Compound; Space group; Functional; Remark; E_form [eV/atom]
orthorhombic Zr2TiTe2; Cmcm, orthorhombic; optB88-vdW; doubtful: it includes the strain energy of another functional's geometry; -0.61
Sn2Ge2SSe3; Pm; DFT-r2SCAN; doubtful: it includes the strain energy of another functional's geometry; -0.33